First-principles data

| Compound | Space group | Case | Theory | Remark | Result |
|---|---|---|---|---|---|
| clean MnO(100) surface | - | top Mn atom (originally bonded to 5 O) carrying 1 acac (the surface has 1 H on its O atoms), surface unit cell of 1.35 nm² | r2SCAN+rVV10 | - | Bader charge q of the manganese atom 1.49 e; Q_Bader(ligands, total) -0.85 e; outward displacement Δz of the manganese atom 0.11 Å; length of the shortest bond between Mn and a surface atom 2.12 Å; residual coordination number of the Mn atom to the surface 4 |
| monoclinic (P21/c) HfO2 with Al on 6.25% of the cation sites, Si on 3.12% of the cation sites and compensating vacancies on 1.56% of the O sites | - | stress-free, one quasi-random Hf29Al2SiO63 cell | GGA-PBEsol | not checked against measurements | ε∞ (mean) 4.78 |
| H2_ads → 2 H_ads on MoSi2(112) (tetragonal, Si-terminated, H precoverage 9.7 nm⁻²) | - | 1.24 nm² surface supercell | optB88-vdW//rev-vdW-DF2 | the same calculation in rev-vdW-DF2 missed its lab check on clean surfaces' barriers; the barrier may be too high, as the path starts above the reactants' lowest state; the surface itself rearranges; the layer rearranges into a higher form than its reference, and a lower one may exist; DFT didn't follow the whole path | activation energy from the adsorbed reactant 1.36 eV; transition-state energy relative to the gas-phase reactant 1.26 eV |
| Mo(110), with half a layer of O in threefold hollows (2×1) | - | C atom (in CH3; bonded to 3 H, and to 3 Mo of the surface) of reacted InMe3 (split into CH3In (on Mo) and 2 × CH3 (on Mo)), coverage 0.89 per nm² | PBEsol ΔSCF on r2SCAN+rVV10 geometries | its lab check passed, but had no case like this; other products may be lower | C 1s core-electron binding energy (CEBE) from EF on a scale anchored to one measured line 284.09 eV |
| amorphous multicomponent oxide with In, Ga and Zn cations in a mole ratio of 1:3:6 | - | Ga atom (bonded to 4 O; to 5 O without the defect; 2.60 Å from the defect) at an O vacancy (charge 0; the missing O was bonded to 1 Ga and 3 Zn; nearest metals Zn at 1.5 Å, Zn at 1.6 Å, Zn at 1.9 Å, Ga at 2.6 Å and Zn at 3.1 Å) | r²SCAN | not checked against measurements; a learned potential made the glass; includes a lasting rearrangement of the glass; with the core hole its sign may differ | initial-state chemical shift of the Ga 1s binding energy from its mean in the defect-free film 0.38 eV; initial-state Ga 1s core-level binding energy shift relative to the same atom in the defect-free structure 0.14 eV |
| Ta(NH)I/ε-TaN(10-11) (N-terminated surface) | - | - | rev-vdW-DF2 | this method missed its lab check | ΔE_form (ref. Ta(s), HI(g), NH3(g), H2(g)) -3.28 eV |
| NH2/NH-terminated amorphous Si3N4 (4.3 NH2/nm², 4.3 NH/nm²) | - | inhibitor layer of trimethoxy(phenyl)silane (bound by SiPh(OMe)3 + H* → SiC8H11O2* + CH4O), 1.16 nm² surface unit cell | r2SCAN+rVV10 | this method missed its lab check on layers' densities and losses; one patch of a glass that a learned potential made; the slab has a lower form; this layer may not form | θ_sat, until sites run out or further molecules gain over 0.5 eV less than the first 1.7 molecules per nm² |
| substitutional Mn atom in the top layer of Cu(111) | - | - | BEEF-vdW on rescaled rev-vdW-DF2 geometries | the same calculation in rev-vdW-DF2 missed its lab check on pure metals | E_sub (vs. free Mn atom and solid Cu) -2.93 eV; energy of the impurity at this site relative to the same kind of site 4.1 Å deep (negative means more stable here) 0.05 eV |
| near-interface dangling-bond defect on a Si atom bonded to three C atoms, in SiO2 on the polar (0001)/(000-1) surfaces of 4H-SiC | - | 0.8 Å into the 4H-SiC from interface 1, the Si face, (0001), of 4H-SiC against SiO2, total charge 0, reaction: Si-Cl + H2O → Si-OH + HCl | r2SCAN+rVV10 | one path at one site in one model; an end point may not be fully relaxed; the path dips below its end; not checked against measurements | energy of the final state with respect to the neutral passivated site alone and a free H2O molecule -0.54 eV |
| the gas-phase reaction Si(NMe2)3(NEtMe) → SiH(NMe2)3 + MeN=CHMe | - | - | transition-state theory on PBE0-D3(BJ) | not checked against measurements | log10(k∞/s⁻¹) at 200 °C -21.0; log10(k∞/s⁻¹) at 300 °C -15.0; log10(k∞/s⁻¹) at 400 °C -10.9 |
| CuAl2 | #140 | (301)-oriented surface, outer planes as cut: Al/Al/Cu/Al at depths of 0.0/0.1/0.5/0.9 Å, axes: 6.0 × 6.0 × 4.9 Å | optB88-vdW//rev-vdW-DF2 | not checked against measurements | surface energy γ (at mid-range chemical potentials) 1.3 J m-2 |
| wurtzite Al0.67Sc0.33N with 8.33% B on the cation sublattice | - | (0001) film, +1% biaxial strain, one Al28Sc16B4N48 SQS | r2SCAN+rVV10 | this method missed its lab check | piezoelectric coupling coefficient kt^2 19.6 % |
| monoclinic P21/c polymorph of ZrO2 doped with aluminum (12.5% of metal sites, each cation plane normal to the polar phase's b axis filled before the adjacent one is started) and compensated by oxygen vacancies (3.12% of oxygen sites) | - | supercell of Zr28Al4O62, σij = 0 for all components | HSE | not checked against measurements | shortest pseudocubic lattice parameter 5.122 Å; second-longest pseudocubic lattice parameter 5.143 Å; long-axis lattice parameter of the pseudocubic cell 5.320 Å |
| gas-phase protolysis Pt(acac)2 + N2H4 → Pt(NH2NH)(acac) + Hacac | - | Hacac: acetylacetone (enol), acac: acetylacetonate | ωB97M-V//ωB97X-D3(BJ) | this method missed its lab check on transition metals' reaction enthalpies | ΔH_rxn at 298 K 67.9 kJ/mol; reaction free energy ΔG at 100 °C and 1 bar 52.8 kJ/mol; reaction free energy ΔG at 200 °C and 1 bar 48.2 kJ/mol; reaction free energy ΔG at 300 °C and 1 bar 43.5 kJ/mol; reaction free energy ΔG at 400 °C and 1 bar 38.8 kJ/mol |
| dissociation of surface-bound cyclo[C(CHC)CHCHCHCH] into cyclo[C(CHC)CCHCHCH]* and H* on RuAl(100) terminated by Al | - | - | rev-vdW-DF2 | the program warned about an electronic state | C-H bond length in the transition state (breaking bond) 1.25 Å; ν‡ (magnitude of the imaginary frequency, fixed slab) 99 cm^-1; net QTAIM charge on the adsorbate in the transition state -2.41 e; zero-point energy correction to the forward activation energy -0.12 eV |
| aqueous [Ni(C2H4NO2)(OH)(H2O)3] | - | octahedral, triplet, ligand bound by 1 amine N and 1 carboxyl O; ligand, in any protonation state: glycinate | ωB97M-V/SMD//B3LYP-D4 with no outer waters | - | IAO partial charge of Ni 1.36 e; intrinsic atomic orbital charge on the glycinate ligand -0.75 e; average IAO charge per water ligand 0.05 e; OH ligand charge (IAO) -0.76 e; charge of the most positive hydrogen atom in the intrinsic atomic orbital basis 0.428 e; integrated spin density on Ni 1.75 |
| B2H6/H/Si0.5Ge0.5(100)-(2×1) with 1 ML H, i.e. one H per surface dimer atom | - | coverage 0.82 × 10¹⁴ cm⁻², molecular state | ωB97M-V//r2SCAN+rVV10 | not checked against measurements; one random arrangement of the alloy | adsorption energy E_ads (negative = exothermic) -0.27 eV |
| IrAl | #221 | cleavage on the (110) plane, interlayer spacing 2.12 Å at the cut, mixed Ir/Al termination on both faces | r2SCAN+rVV10 on r2SCAN geometries | not checked against measurements | relaxed work of separation W_sep in the 1×1 surface cell (both surfaces combined) 4.55 J m-2; rigid decohesion energy (sum over both surfaces, no relaxation) 5.05 J m-2; critical stress σc for rigid cleavage, estimated at the r²SCAN peak-stress opening 34.6 GPa |
| amorphous Ta2O5 surface with an OH density of 4.7 nm⁻² | - | MoO2Br2 adsorbed, 1.27 nm² surface unit cell | transition-state theory on HSE06-D3(BJ)//r2SCAN+rVV10 | not checked against measurements; includes a surface proton's move; one patch of a glass that a learned potential made; the slab has a lower form | molecular desorption activation energy from the local Arrhenius slope at 250 °C 1.65 eV; base-10 logarithm of the rate constant for desorption of the intact molecule in s⁻¹ at 150 °C -1.1; base-10 logarithm of the rate constant for desorption of the intact molecule in s⁻¹ at 250 °C 2.7; base-10 logarithm of the rate constant for desorption of the intact molecule in s⁻¹ at 350 °C 5.2; base-10 logarithm of the rate constant for desorption of the intact molecule in s⁻¹ at 450 °C 7.0 |
| a free-standing (011) film of 8 cation layers cut from polar orthorhombic (Pca21) HfO2 | - | polar axis c, at -3% biaxial strain, bare | r2SCAN+rVV10 | not checked against measurements; it may have no barrier to the lower form; only metastable | mean cation Bader charge QB in cation layer 1 from the positively polarised surface 2.56 e; mean cation Bader charge QB in cation layer 2 from the positively polarised surface 2.62 e; mean cation Bader charge QB in cation layer 3 from the positively polarised surface 2.64 e; mean cation Bader charge QB in cation layer 4 from the positively polarised surface 2.66 e; mean cation Bader charge QB in cation layer 5 from the positively polarised surface 2.65 e; mean cation Bader charge QB in cation layer 6 from the positively polarised surface 2.65 e |
| diamond cubic Si | Fd-3m | interstitial Be, net spin 1 μB at charge +1 and 0 μB at charge 0, in a metastable form at charge 0 | r²SCAN | this method missed its lab check | (0/+) donor level above the valence band 0.65 eV; (0/+) donor level below the conduction band 0.12 eV |
| the reaction Al(N(CH3)2)2I* → Al(N(CH3)2)2* + I* on Al-terminated γ-TiAl(110) | - | - | rev-vdW-DF2 | - | Al-I bond length in the transition state (breaking bond) 3.16 Å; ν‡ (magnitude of the imaginary frequency, fixed slab) 16 cm^-1; net QTAIM charge on the adsorbate in the transition state -1.30 e; zero-point energy correction to the forward activation energy -0.03 eV |
| amorphous SiO2 with 4.1 OH per nm² | - | (1-ethyl-1,4-cyclohexadiene)(ethylbenzene)ruthenium adsorbed on a full inhibitor layer of (dimethylamino)trimethylsilane (bound by SiMe3(NMe2) + H* → SiC3H9* + C2H7N; 2.8 per nm²), 1.45 nm² cell | r2SCAN+rVV10 | crowded by its periodic images; one patch of a glass that a learned potential made; the slab has a lower form | min. d(H···H) between adsorbate and inhibitor 2.26 Å; height of the precursor Ru atom above the topmost heavy atom of the undisturbed layer 2.8 Å; net Bader charge of the adsorbed molecule 0.00 e |
| Ge | #227 | interstitial Ni at the coherent twin boundary on (111), charge state 0 | r2SCAN (VASP) | not checked against measurements | E_seg at the most favorable fault site, negative for attraction to the fault -0.166 eV |
| reaction SiH2I2* → SiH2I* + I* on Si-terminated PtSi(011) (axes b < a < c) precovered with 3.8 CH2CHCH2 per nm² | - | 1.58 nm² surface supercell | RPBE//rev-vdW-DF2 | not checked against measurements | reaction energy at infinite separation of the adsorbed species -0.68 eV |
| cubic diamond (C) | - | Sr substitutional | DD-RSH-CAM | this charge state isn't settled | Sr–C nearest-neighbour bond length for charge +2 2.03 Å; magnitude of the Sr displacement from its lattice site for defect charge +2 0.08 Å; Sr–C nearest-neighbour bond length for charge +1 2.00 Å; magnitude of the Sr displacement from its lattice site for defect charge +1 0.12 Å; Sr–C nearest-neighbour bond length for charge 0 1.96 Å; magnitude of the Sr displacement from its lattice site for defect charge 0 0.25 Å |
| the gas-phase dissociative electron attachment e⁻ + SiEt(NMe2)3 → SiEt(NMe2)2⁻ + NMe2 | - | - | B2GP-PLYP-D3(BJ)//ωB97X-D3(BJ) | not checked against measurements | reaction threshold energy from thermochemistry at 0 K 3.25 eV |
| wurtzite AlN | - | Si-for-Al substitution complexed with an Al vacancy, charge state -2 | r²SCAN | - | Bader atomic charge at a single N site (distance to defect centre: 1.1 Å) -2.31 e; N Bader charge (mean of 2 atoms, 2.4 Å from defect centre) -2.39 e; Al Bader charge (mean of 3 atoms, 2.6 Å from defect centre) 2.40 e; Bader atomic charge at a single N site (distance to defect centre: 2.6 Å) -2.32 e; Bader atomic charge at a single Al site (distance to defect centre: 2.7 Å) 2.39 e; Bader atomic charge at a single N site (distance to defect centre: 2.8 Å) -2.34 e |
| Σ21 (4-21)[11-2] symmetric tilt grain boundary in fluorite NiSi2 | - | - | r²SCAN | not checked against measurements | work of separation 1.70 J m-2 |
| gaseous HfEt(NMe2) | - | name: (dimethylamido)(ethyl)hafnium | ωB97M-V without VV10//ωB97X-D3(BJ) | not checked against measurements; the spin-orbit correction may lower a closed shell slightly too much | mean static electronic polarisability 21.0 Å³ |
| molybdenite (MoS2) | #194 | C-for-S substitution complexed with a F-for-S substitution, 2H polytype, at the measured lattice, charge -1, atom: F with 3 Mo at 2.23 to 2.79 Å, 1 C at 2.51 Å and 2 S at 2.87 Å, part of the defect | HSE06 ΔSCF on r2SCAN geometries | such values missed their lab check, which had only other elements | F 1s XPS chemical shift vs. F on the S site (q = -1) -0.30 eV |
| bare anatase TiO2(101) | - | ordered monolayer of the sulfonic acid C6H6O3S (R-SO3H → RSO3* + H*, R = phenyl, H* on a surface anion), 2.58 molecules per nm², 1 per cell | BEEF-vdW on rev-vdW-DF2 geometries | this kind of calculation missed its lab check; such changes were mostly too negative | WF shift vs. uncoated substrate (flat-band vacuum-level step) -1.40 eV |